Simulation summary

Formula	Functional	Remark	Sample-to-sample standard deviation of the diffusion activation energy, charge +1, 100–400 °C [eV]
interstitial H in amorphous In-Sn-Zn-O with an In:Sn:Zn atomic ratio of 4:1:1	HSE06 (relaxed in HSE06) + transition-state theory with r2SCAN prefactors	a learned potential made the glass; the activation energy is too high, to judge by measurements on In-Ga-Zn oxides	0.10